First-principles data

Calculations on the gas-phase dissociative electron attachment e⁻ + Au(PMe3) → Au⁻ + PMe3 with r²SCAN-D4//ωB97X-D3(BJ) (remark: not checked against measurements) yield a 0 K thermochemical limit for the reaction of -0.53 eV.
Calculations on wurtzite Al0.67Sc0.33N with In on 4.17% of the cation sites (stress-free, one quasi-random Al30Sc16In2N48 cell) with r²SCAN+rVV10 yield a longitudinal acoustic velocity along c (open circuit) of 8.50 km/s.
With r²SCAN, we obtain for a Zn atom (bonded to 4 O; 2.36 Å from the defect) at interstitial H (charge +1; as a hydroxyl; nearest metals Zn at 2.4 Å, Zn at 2.5 Å, In at 2.6 Å, Ga at 2.9 Å and In at 3.0 Å) in non-crystalline InGaZnO4 formed by cooling at 3 kelvin per picosecond (remark: such values missed their lab check; a learned potential made the glass; includes a lasting rearrangement of the glass) an electric quadrupole interaction constant C_Q(⁶⁷Zn) of 24.8 MHz and a quadrupolar asymmetry of 0.65.
With r²SCAN+rVV10, we obtain for tricarbonyl(trimethylenemethane)ruthenium adsorbed on a full inhibitor layer of butanethiol (bound by BuSH → C4H9S* + ½ H2; 5.6 per nm²), less one molecule per cell, on clean TiN(100) (cell footprint 1.78 nm²) (remark: the reference layer relaxed to a lower form) a shortest distance from the molecule's O to an inhibitor's H of 2.49 angstrom, a vertical distance of the precursor's Ru above the undisturbed layer's highest heavy atom of 2.3 angstrom and a net Bader charge of the adsorbed molecule of -0.01 e.